Simulation summary

In₂GaAlN₄ (Ama2) by GFN1-xTB (tight binding) -> atomic volume 14.7 Å3/atom
TaScO<sub>4</sub> (Cmc2<sub>1</sub>) by r2SCAN meta-GGA -> longest Sc bond length in the first coordination shell 2.532 Å